Calculated properties

We ran DFT-PBEsol on Sb_3 cluster on the clean GaAs(110) surface (lowest-energy isomer identified, without surface reaction) (remark: the same calculation in r2SCAN+rVV10 missed its lab check) and found that its cluster binding energy per atom vs. separated adatoms on the surface (positive = bound) is 0.55 eV, its E_(N−1) + E_1 − E_N (adsorbed clusters and isolated adatom) is 0.79 eV and its E_bind per atom, free-atom reference (positive = stable) is 2.78 eV.

When W substituting for Al at the coincidence interface of Al₃Sc(111) with N-terminated wurtzite AlN(0001̄) (substitution at the most open Al site, coverage one solute per 1.16 nm², 4 and 13 surface cells matched, relative rotation 13.9°, AlN strained 3.2% and 3.2%) is calculated with DFT-r2SCAN (remark: not checked against measurements; an idealized interface, with no sites tried inside the AlN), the segregation energy relative to a substitutional site in bulk Al₃Sc (negative = favorable segregation) is 0.16 eV.

We ran RPBE//r²SCAN+rVV10 on the etch step (*N)2(*NH)SiF + HF(g) + NH3(g) → (*N)2SiF2 + *NH2 + NH3(g) (HF breaking the Si-N back bond (to *NH), with NH3 as the proton's relay) on amorphous Si₃N₄ slab bearing 4.3 NH₂ and 4.3 NH per square nanometer of surface (Si center, neighbors before reaction F (1.61 Å), N (1.70 Å), N (1.78 Å) and N (1.82 Å), scission of the 1.70 Å bond, 1.16 nm² cell) (remark: r2SCAN+rVV10 missed its lab check on barriers; a barrierless path may exist; a higher saddle may lie on the way; its edge-sharing tetrahedra may be unusually reactive; one patch of a glass that a learned potential made; one site of one small amorphous model; other bonds change too; the saddle covers only a later part of the step; the saddle covers only part of the step; the saddle may be that of another motion; the surface is metastable, as it has a lower form) and found that its reverse barrier from the adsorbed products is 0.00 eV.

We ran DFT-r2SCAN on Mg_Al in cubic ordered Ga₀.₂₅Al₀.₇₅P (P4̄3m) (chemically ordered alloy) (remark: this charge state isn't settled) and found that its d_NN(Mg–P) at q = 0 is 2.46 Å and its displacement of Mg from the lattice site in charge state 0 is 0.02 Å.

When GaAlAs₂ (P-4m2) at a substitutional Zn doping level of 1.4×10²¹/cm³ (12.5% of Ga positions) (ordered-alloy model without spin-orbit coupling, periodic arrangement of neutral dopant atoms, undoped bulk r2SCAN cell dimensions) is calculated with HSE06 on r²SCAN geometries (remark: not checked against measurements), the impurity potential seen by holes 0.23 eV from E_V at a crystal momentum transfer of 0.78 Å⁻¹ (rms matrix element × V_cell) is 61 eV Å³.

When ruthenium cluster (n = 5) on a monolayer MoTe₂ support (lowest-energy isomer identified, without surface reaction) is calculated with r²SCAN+rVV10 (remark: this method missed its lab check; rests on an intact structure that is metastable against reacting with the surface), the formation energy per atom relative to the bulk metal is 2.79 eV, the E_bind per atom, free-atom reference (positive = stable) is 3.88 eV and the energy cost of dividing into two surface-bound clusters with 3 and 2 atoms is 3.36 eV.

We ran r²SCAN+rVV10 on the reaction O-Zr(NMe2)3* + O3 → O-Zr(NMe2)2(NMeCH2-OOOH)* (oxidant's insertion; following O-H* + Zr(NMe2)4 → O-Zr(NMe2)3* + HNMe2; the grafted Zr is bonded to one O and one OH of the surface) on SiO₂(101) surface (α-cristobalite) bearing 4.9 OH/nm² as single silanols (surface supercell of 1.63 nm²) (remark: not checked against measurements; the starting surface has a lower form) and found that its reaction energy relative to the separated reactants, product at the best site found is -2.82 eV.

We ran LDA + Kubo-Greenwood on PBEsol geometries on non-crystalline Ti₅₄Al₃₆N₁₀ (simulated melt quench, clamped nuclei) (remark: the same calculation in r2SCAN missed its lab check on glasses; a learned potential made the glass) and found that its ρ_res is 201 uOhm cm.

When gaseous SiCl(OH)2 (name: chlorodihydroxosilicon) is calculated with binary-encounter-Bethe (BEB) theory on G0W0 levels//ωB97X-D3(BJ) (remark: not checked against measurements), the electron energy at the ionization cross section maximum is 78 eV.

When a free-standing (111) film of 6 cation layers cut from monoclinic (P21/c) Hf0.5Zr0.5O2 (Hf and Zr in alternate planes, bare, doped with 1 Si for Hf per 49 Å² cell, dopants in the second cation layer) is calculated with one-shot HSE06 on r²SCAN+rVV10 orbitals and geometries (remark: not checked against measurements), the energy of solution of silicon from α-cristobalite, releasing monoclinic HfO₂ is 1.633 eV per Si.

When the aqueous cleavage of the Si-O bond of SiF-O at a bridgehead of the cage Si(OSiH2O)3SiH (a cluster model of SiO2) by H3PO4 (3 additional explicit water molecules, 1 M etchant, associative mechanism) is calculated with ωB97M-V/SMD//B3LYP-D4 (remark: this method missed its lab check; the change with temperature is unreliable), the ΔG‡ at 80 °C (maximum rise in G from the reactants or any prior minimum) is 74.1 kJ/mol, the common logarithm of the transition-state theory (TST) rate per bond per second in 1 molar etchant at 80 °C is 1.9, the ΔG‡ at 160 °C (maximum rise in G from the reactants or any prior minimum) is 92.5 kJ/mol and the common logarithm of the transition-state theory (TST) rate per bond per second in 1 molar etchant at 160 °C is 1.8.

We ran ωB97X-D3(BJ) on the gas-phase oxygen atom transfer reaction Ir(CH₂CHCH₂)(CO)₃ + N₂O → IrO(CH₂CHCH₂)(CO)₃ + N₂ (remark: a species has a lower, rearranged form) and found that its newly formed Ir–O bond distance in product 1 is 1.83 Å, its MBO of the newly formed Ir–O bond in product 1 is 1.37 and its Ir Hirshfeld charge (first product) is 0.20 e.

When a Ga atom (bonded to 4 O; to 5 O without the defect; 3.27 Å from the defect) at interstitial H (charge -1; as H on metal; nearest metals Ga at 1.5 Å, Ga at 2.8 Å, Ga at 3.0 Å, Ga at 3.3 Å and In at 3.4 Å) in amorphous In-Ga oxide (In:Ga = 1:2) is calculated with DFT-r2SCAN (remark: such values missed their lab check; a learned potential made the glass; usually not the lowest form at this charge), the C_Q(⁷¹Ga) is 14.0 MHz and the η_Q is 0.54.

When Bi_Ni in orthorhombic NiSi (Pnma) is calculated with optB86b-vdW on r²SCAN geometries (remark: not checked against measurements), the solution energy of Bi relative to bulk Bi and bulk Ni is 6.11 eV.

When the recoil ejection of HfF5 from the surface of rearranged form of amorphous HfO2 with F, then modified (O replaced by 2 F: 5.0 per nm²) (outward normal recoil on the HfF₅ moiety as a whole, bridging ligands shared with neighbours included, surface coordination 2 Hf-F/4 F-Hf, Hf 1.82 Å down from the highest atom, 1.19 nm² surface cell, 0 K, 7.741 eV, one trajectory) is calculated with r²SCAN molecular dynamics (remark: may be off, as the trajectory didn't conserve energy well; a learned potential made the glass), the emission angle θ with respect to the surface normal as the HfF₄ comes clear is 31 degrees, the tangential translational energy of the HfF₄ fragment as it breaks free of the surface is 0.17 eV, the rotational and vibrational kinetic energy of HfF₄ on leaving the surface is 1.12 eV, the E_kin of the slab at the instant the ejected HfF₄ clears the surface is 1.45 eV and the largest slab-atom displacement at the moment the ejected HfF₄ comes clear is 2.14 Å.

We ran LAK on r²SCAN geometries on a Ga atom (bonded to 4 O; 3.52 Å from the defect) at an O vacancy holding one H (charge -1; as H on metal; the missing O was bonded to 3 Ga; nearest metals Ga at 1.8 Å, Ga at 1.8 Å, Ga at 2.0 Å, Ga at 3.3 Å and Ga at 3.6 Å) in indium gallium oxide (amorphous, 1 In per 5 Ga) (remark: such values missed their lab check; a learned potential made the glass; metals trap two of the electrons, and in HSE06 such forms are almost never as stable as charge +1) and found that its C_Q(⁷¹Ga) is -14.6 MHz.